{"compound": "Ti substituting for one Si atom at a depth of 2.5 Å in Si-terminated tetragonal MoSi2(112)", "method": "RPBE on rescaled rev-vdW-DF2 geometries", "remark": "the same calculation in rev-vdW-DF2 missed its lab check on pure metals", "substitution energy (Ti taken from solid Ti, Si returned to solid Si) [eV]": 0.27, "segregation energy (from the like site 4.4 Å deep, negative if this site is favored) [eV]": -0.35}